First-principles data

thorium iridium boride Th2Ir5B4 in Fmmm, #69; r2SCAN; formation energy: -0.8 eV per atom
lithium thallium sulfide Li10Tl2S7 in P3m1, #156; r2SCAN+rVV10; formation energy: -1.2 eV per atom
tantalum rhenium germanide TaReGe in Pnma, #62; PBE; formation energy: -0.1 eV per atom
NaSb3F10 in P63, #173; r2SCAN; formation energy: -2.6 eV per atom